DFT results

1. orthorhombic VWGe₄ (Pmc2₁, no. 26): DFT-PBE electronic density of states near the Fermi level (within about 0.4 eV) 0.416 states/eV per atom
2. tetragonal Pb₂SeTe (P4/mmm, no. 123), +1.5% strain applied along the [110] axis: DFT-PBE (remark: without LO-TO splitting) top zone-centre optical mode 77 1/cm
3. monoclinic ScAlO₃ (Cm, no. 8): DFT-r2SCAN (remark: doubtful) average electron effective mass 1.65 m_e
4. hexagonal FeGe (P6/mmm), spins ferromagnetic: DFT-PBEsol lattice constant a 4.896 Å, unit cell dimension c 3.987 Å, volumetric mass density 7.732 g/cm^3, nearest-neighbor distance averaged over all atoms 2.444 Å; vs experimental value: FeGe (hexagonal B35 (CoSn type), P6/mmm): a = 5.002, c = 4.055 Å